Formula, Space group, Functional, High-frequency relative permittivity, n, Birefringence Δn, Reflectivity below the band gap, Electronic polarisability [Å³ per formula unit]
MnGe(SO₄)₃, R3c, hybrid DFT (HSE06), 2.58, 1.61, 0.009, 0.054, 18.0